First-principles data

K₃CaPu₂O₉ [P-3m1] was studied in DFT-r2SCAN, where its hole mass (in the ab plane) equals 4.7 m_e and its hole mass (along c) equals 46 m_e. Within r2SCAN+rVV10, Pa₂Br₅ [P2₁/m] is found to have a hole mass (along b) of 3.2 m_e and a hole mass (at 3° from the normal to the bc plane) of 14 m_e. SrLaMnFeO₆ [Pmma] was studied in r2SCAN+U, where its hole mass (along b) equals 0.53 m_e, its hole mass (along a) equals 2.7 m_e and its hole mass (along c) equals 4.6 m_e. EuCdB₅O₁₀ [P2₁/c] was studied in DFT-r2SCAN, where its hole mass (at 17° from the normal to the ab plane) equals 13 m_e, its hole mass (along b) equals 18 m_e and its hole mass (at 17° from a) equals 19 m_e. Ra₂LaBiO₆ [R-3] was studied in DFT-r2SCAN, where its hole mass (in the ab plane) equals 3.5 m_e and its hole mass (along c) equals 3.7 m_e. BaCaCoN₂ [C2/m] was studied in DFT-r2SCAN, where its hole mass (along b) equals 2.6 m_e, its hole mass (at 11° from the normal to the bc plane) equals 4.5 m_e and its hole mass (at 11° from c) equals 5.2 m_e. BaAg₂Se₂ [I4/mmm] was studied in r2SCAN+rVV10, where its hole mass (in the ab plane) equals 1.2 m_e and its hole mass (along c) equals 0.61 m_e. Within r2SCAN+U, NiTa2O6 [Pbcn] is found to have a hole mass (along c) of 1.8 m_e, a hole mass (along b) of 10 m_e and a hole mass (along a) of 11 m_e. Sr₃SF₃ [R-3] was studied in DFT-r2SCAN, where its hole mass (in the ab plane) equals 3.6 m_e and its hole mass (along c) equals 6.5 m_e. Within DFT-r2SCAN, AcO(OH) [P2₁] is found to have a hole mass (at 6° from a) of 1.6 m_e, a hole mass (along b) of 2.8 m_e and a hole mass (at 6° from the normal to the ab plane) of 4.9 m_e. BaGa₂UCl₈ [Pmmm] was studied in r2SCAN+rVV10, where its hole mass (along a) equals 1.2 m_e, its hole mass (along c) equals 1.7 m_e and its hole mass (along b) equals 3.5 m_e. C₇H₁₄NNaO₉P₂ [P-1] was studied in r2SCAN+rVV10, where its hole mass (at 27° from the normal to the ac plane) equals 5.0 m_e, its hole mass (at 12° from [1−11]) equals 20 m_e and its hole mass (at 24° from a) equals 29 m_e. C22H20B2F8N4 [P-1] was studied in r2SCAN+rVV10, where its hole mass (at 3° from [1−11]) equals 1.6 m_e, its hole mass (at 22° from [110]) equals 2.3 m_e and its hole mass (at 20° from [1−1−1]) equals 33 m_e. Sr₂CoInO₅ [Cmc2₁] was studied in r2SCAN+U, where its hole mass (along b) equals 2.6 m_e, its hole mass (along a) equals 22 m_e and its hole mass (along c) equals 26 m_e. ordered Sn₀.₅Ge₀.₅Se [P2₁/m] was studied in r2SCAN+rVV10, where its hole mass (at 33° from the normal to the bc plane) equals 0.21 m_e, its hole mass (along b) equals 0.34 m_e and its hole mass (at 11° from [10−1]) equals 2.1 m_e. Within r2SCAN+rVV10, ordered Cs₀.₅Rb₀.₅CaSb [P4mm] is found to have a hole mass (in the ab plane) of 3.0 m_e and a hole mass (along c) of 6.2 m_e. Within DFT-r2SCAN, RbK₅H₆ [C2/m] is found to have a hole mass (at 4° from the normal to the bc plane) of 1.8 m_e, a hole mass (at 4° from c) of 1.8 m_e and a hole mass (along b) of 1.9 m_e. KNaMnBr₄ [P2₁/m] was studied in r2SCAN+U+rVV10, where its hole mass (along b) equals 0.54 m_e. Within DFT-r2SCAN, Cu₂HfTe₂S [C2/m] is found to have a hole mass (along b) of 0.14 m_e, a hole mass (at 3° from the normal to the ab plane) of 1.2 m_e and a hole mass (at 3° from a) of 2.3 m_e. SrHf₂F₁₀ [C2/c] was studied in DFT-r2SCAN, where its hole mass (at 11° from c) equals 5.8 m_e, its hole mass (at 11° from the normal to the bc plane) equals 32 m_e and its hole mass (along b) equals 34 m_e. Within r2SCAN+rVV10, BiAuIn₄Se₈ [R3m] is found to have a hole mass (in the ab plane) of 1.6 m_e and a hole mass (along c) of 1.1 m_e. Within r2SCAN+U, CaInMo₂O₈ [I-4] is found to have a hole mass (in the ab plane) of 2.9 m_e. Within r2SCAN+rVV10, ordered CaSe₀.₈S₀.₂ [Immm] is found to have a hole mass (along a) of 0.60 m_e, a hole mass (along c) of 0.83 m_e and a hole mass (along b) of 0.86 m_e. Cs₃SrCd₂Br₉ [P-3m1] was studied in r2SCAN+rVV10, where its hole mass (in the ab plane) equals 2.0 m_e and its hole mass (along c) equals 2.4 m_e.